Computed values

PBEsol gives a neutral Ge monovacancy (site 2 of 2) in tetragonal ScGe2TaO8 (No. 82) (24-atom host supercell, chemical potentials taken from the elemental phases) a ΔEf of 11.04 eV.
BEEF-vdW gives a neutral Al interstitial in InGa5AlSb7 (Cm) (42-atom cell, from the pure elements) (remark: doubtful: it includes the strain energy of another functional's geometry) a ΔEf of 1.70 eV.
PET-OMat-S (machine-learned potential) gives a neutral In monovacancy (next to 3 As and 1 Sb) in monoclinic In4Al3As4Sb3 (No. 8) (42-atom host supercell, chemical potentials taken from the elemental phases) a ΔEf of 1.36 eV.
SevenNet-0 (machine-learned potential) gives a neutral interstitial H atom in tetragonal vanadium disilicide (No. 139) (27-atom cell, V-rich growth conditions) a ΔEf of 0.96 eV.
revTPSS predicts that a neutral interstitial H atom in rhombohedral BaSrMgPd (No. 160) (28-atom host supercell, chemical potentials taken from the elemental phases) (remark: doubtful: it includes the strain energy of another functional's geometry) has a ΔEf of -0.55 eV.
PBEsol gives a neutral Sn-on-Ge antisite in Sn3GeSi2 (Cm) (36-atom cell, from the pure elements) a ΔEf of 0.08 eV.
PBEsol gives a neutral Sn-on-Ge antisite (site 5 of 5) in SnSi4Ge5 (Imm2) (30-atom cell, from the pure elements) a ΔEf of 0.26 eV.
vdW-DF2 gives a neutral Ba monovacancy (6-fold site) in hexagonal Ba2Mg2Sb2O (No. 194) (42-atom host supercell, chemical potentials taken from the elemental phases) (remark: doubtful: it includes the strain energy of another functional's geometry) a ΔEf of 4.30 eV.
r²SCAN gives the neutral Sb self-interstitial in triclinic In3Ga4Sb7 (No. 1) (28-atom host supercell, chemical potentials taken from the elemental phases) (remark: doubtful: it includes the strain energy of another functional's geometry) a ΔEf of 3.48 eV.
r²SCAN+SOC predicts that a neutral Sn monovacancy (site 1 of 2) in tetragonal Pd12AuSn3 (No. 123) (32-atom host supercell, chemical potentials taken from the elemental phases) (remark: doubtful: it includes the strain energy of another functional's geometry) has a ΔEf of 3.23 eV.
r²SCAN predicts that a neutral Sc monovacancy (site 2 of 6) in triclinic MgSc3N (No. 1) (30-atom host supercell, chemical potentials taken from the elemental phases) has a ΔEf of 3.07 eV.
PET-MAD-S 1.6 (machine-learned potential) gives a neutral C monovacancy in monoclinic Zr2AuC (No. 11) (32-atom host supercell, chemical potentials taken from the elemental phases) a ΔEf of 2.49 eV.
optB86b-vdW predicts that a neutral F interstitial in Sn2GeS2Se4 (P3m1) (36-atom cell, from the pure elements) (remark: doubtful: it includes the strain energy of another functional's geometry) has a ΔEf of -2.28 eV.
r²SCAN gives a neutral interstitial H atom in tetragonal Ag2PO4 (No. 139) (28-atom host supercell, chemical potentials taken from the elemental phases) a ΔEf of -1.60 eV.
SevenNet-l3i5 (machine-learned potential) predicts that a neutral Sn monovacancy in tetragonal Pd9AuSn2 (No. 123) (24-atom host supercell, chemical potentials taken from the elemental phases) has a ΔEf of 3.04 eV.
PBEsol predicts that a neutral Sc-on-Ni antisite in MgScNi4 (F-43m) (24-atom cell, from the pure elements) has a ΔEf of 1.03 eV.